DFT results

Calculations on CsO8RbS2Sr (space group R3m) (in the unit cell of CsRbSrSe2O8) with r²SCAN yield an avg. NN distance rNN of 1.778 angstrom and a mean distance between the sulfur site and the 4 closest atoms of 1.488 angstrom.
Calculations on Cd2O7Zn5 (space group R3m) (in the unit cell of Mg2Zn5O7) with r²SCAN yield an avg. NN distance rNN of 1.932 angstrom and a mean distance between the cadmium site and the 4 closest atoms of 2.102 angstrom.
With r²SCAN, we obtain for Cu2HgPbS4 (space group I-42m) (in the unit cell of Cu2HgGeS4) an avg. NN distance rNN of 2.288 angstrom and a mean distance between the lead site and the 4 closest atoms of 2.506 angstrom.
Calculations on ordered Ba0.5Ca1.5Zn (space group P4mm) (in the unit cell of BaSr3Zn2) with GGA-PBEsol yield an avg. NN distance rNN of 3.309 angstrom and an average distance from the Ca site to its first coordination shell of 3.635 angstrom.
Calculations on GeIrSiTi (space group Cmmm) (in the unit cell of RuIrGeSi) with r²SCAN yield an avg. NN distance rNN of 2.522 angstrom and a mean distance between the titanium site and the 13 closest atoms of 2.754 angstrom.
Calculations on ordered Zn0.5Cd0.5P2 (space group Pc) (+4.5% [010]/[001] shear strain) with r²SCAN yield an avg. NN distance rNN of 2.266 angstrom, a minimum distance from Zn to its nearest neighbors of 2.367 angstrom and a longest Zn–neighbour distance in the first coordination sphere of 2.466 angstrom.
With r²SCAN, we obtain for CaScSe2 (space group P4/mmm) (in the unit cell of CaYSe2) an avg. NN distance rNN of 2.911 angstrom and a mean distance between the scandium site and the 6 closest atoms of 2.913 angstrom.
Calculations on GePb4Te5 (space group I4/mmm) (in the unit cell of Pb4SnTe5) with HSE yield an avg. NN distance rNN of 3.158 angstrom and a mean distance between the germanium site and the 6 closest atoms of 3.177 angstrom.
With GGA-PBEsol, we obtain for AsNbP (space group P4/nmm) (in the unit cell of HfAsP) an avg. NN distance rNN of 2.642 angstrom and a mean distance between the niobium site and the 9 closest atoms of 2.727 angstrom.
With r²SCAN, we obtain for Mg3HgSe2Te2 (space group P3m1) (on the lattice of Cd3HgSe2Te2) an avg. NN distance rNN of 2.708 angstrom and a mean distance between the magnesium site and the 4 closest atoms of 2.741 angstrom.
Calculations on ordered Y2S2.5Te0.5 (space group C2/m) (in the unit cell of Bi4S5Te) with r²SCAN yield an avg. NN distance rNN of 2.750 angstrom and a mean distance between the yttrium site and the 6 closest atoms of 2.893 angstrom.
With r²SCAN, we obtain for V2AlC (vanadium aluminum carbide) (space group R-3m) (in the unit cell of Ti2AlC) an avg. NN distance rNN of 2.286 angstrom and a mean distance between the vanadium site and the 3 closest atoms of 2.062 angstrom.
With r²SCAN, we obtain for KVCl6 (space group R-3) (on the lattice of RbVCl6) an avg. NN distance rNN of 2.416 angstrom and a mean distance between the potassium site and the 12 closest atoms of 3.538 angstrom.
With GGA-PBEsol, we obtain for AsBiMg2Sb2Sr4 (space group Pm) (in the unit cell of Ba4Mg2BiAsSb2) an avg. NN distance rNN of 3.022 angstrom and an average distance from the Sr site to its first coordination shell of 3.657 angstrom.
With r²SCAN, we obtain for BrCl4IRb2Se (space group I4mm) (+1.5% [100]/[001] shear strain) (remark: doubtful: two programs disagree under PBEsol) an avg. NN distance rNN of 2.751 angstrom.
Calculations on NaScSe2 (space group R3m) (in the unit cell of ScAgSe2) with r²SCAN yield an avg. NN distance rNN of 2.647 angstrom and a mean distance between the sodium site and the 4 closest atoms of 2.744 angstrom.
Calculations on Ca5OSe4 (space group I-4m2) (in the unit cell of Cd5OSe4) with HSE yield an avg. NN distance rNN of 2.544 angstrom and an average distance from the Ca site to its first coordination shell of 2.575 angstrom.
Calculations on AlAs2BaO8 (space group P-3m1) (in the unit cell of BaAlP2O8) with r²SCAN yield an avg. NN distance rNN of 1.762 angstrom and a mean distance between the arsenic site and the 4 closest atoms of 1.651 angstrom.
Calculations on Se4Te2Zr3 (space group P-3m1) (in the unit cell of Sn3Se4Te2) with r2SCAN+rVV10 yield an avg. NN distance rNN of 2.752 angstrom and a mean distance between the zirconium site and the 6 closest atoms of 2.777 angstrom.
Calculations on La2CN2O2 (space group P-3m1) (on the lattice of Y2CN2O2) with r²SCAN yield an avg. NN distance rNN of 1.808 angstrom and a mean distance between the lanthanum site and the 7 closest atoms of 2.387 angstrom.
Calculations on ordered InP0.75Sb0.25 (space group Amm2) (+1.5% biaxial strain parallel to (100), zero out-of-plane strain) with r²SCAN yield an avg. NN distance rNN of 2.619 angstrom, a minimum distance from In to its nearest neighbors of 2.574 angstrom and a longest In–neighbour distance in the first coordination sphere of 2.791 angstrom.
With rVV10, we obtain for SmYO2Br2 (space group Imma) (+1% biaxial strain in the (001) plane, other dimensions held) an avg. NN distance rNN of 2.586 angstrom, a minimum distance from Sm to its nearest neighbors of 2.332 angstrom and a longest Sm–neighbour distance in the first coordination sphere of 2.332 angstrom.
Calculations on AgIn2LiS4 (space group I-4) (in the unit cell of LiAgGa2S4) with r²SCAN yield an avg. NN distance rNN of 2.329 angstrom and a mean distance between the indium site and the 4 closest atoms of 2.412 angstrom.
Calculations on HfZrS2Te2 (space group Cm) (+2% biaxial strain in the (100) plane, other dimensions held) with r2SCAN+D3(BJ) yield an avg. NN distance rNN of 2.667 angstrom, a minimum distance from S to its nearest neighbors of 2.525 angstrom and a longest S–neighbour distance in the first coordination sphere of 2.577 angstrom.
Calculations on S4Sc2Ti (space group Cmmm) (in the unit cell of Sc2HfS4) with GGA-PBEsol yield an avg. NN distance rNN of 2.510 angstrom and a mean distance between the titanium site and the 6 closest atoms of 2.499 angstrom.
Calculations on Ge5Pb3 (space group Pmm2) (in the unit cell of Sn3Ge5) with r²SCAN yield an avg. NN distance rNN of 2.528 angstrom and a mean distance between the lead site and the 4 closest atoms of 2.733 angstrom.
With r²SCAN, we obtain for CaBeAsH (space group P3m1) (on the lattice of SrBeAsH) an avg. NN distance rNN of 1.930 angstrom and a mean distance between the calcium site and the 3 closest atoms of 2.375 angstrom.
With r²SCAN, we obtain for CuNi2Ta (space group I4/mmm) (in the unit cell of HfNi2Cu) an avg. NN distance rNN of 2.626 angstrom and a mean distance between the tantalum site and the 12 closest atoms of 2.642 angstrom.
With r²SCAN, we obtain for Ga3Nb (space group I4/mmm) (uniaxial ε_[001] = +1.6%, ε⊥ = 0) an avg. NN distance rNN of 2.681 angstrom, a minimum distance from Ga to its nearest neighbors of 2.681 angstrom and a longest Ga–neighbour distance in the first coordination sphere of 2.915 angstrom.
With r²SCAN, we obtain for stannite Cu2ZnGeS4 (space group I-42m) (on the lattice of Cu2ZnSnS4) an avg. NN distance rNN of 2.320 angstrom and a mean distance between the germanium site and the 4 closest atoms of 2.295 angstrom.
With r²SCAN, we obtain for CaFeO3 (calcium ferrate(IV)) (space group Pm-3m) (in the unit cell of BaFeO3) an avg. NN distance rNN of 2.133 angstrom and a mean distance between the calcium site and the 12 closest atoms of 2.785 angstrom.
Calculations on BGa3N2P2 (space group P-4m2) (in the unit cell of Al3BN2P2) with r²SCAN yield an avg. NN distance rNN of 1.964 angstrom and an average distance from the Ga site to its first coordination shell of 1.960 angstrom.